Computed values

Task: estimate the hybrid DFT (HSE06) result for Mg4ZnS4Te in #82.
Answer: formation energy -1.31 eV per atom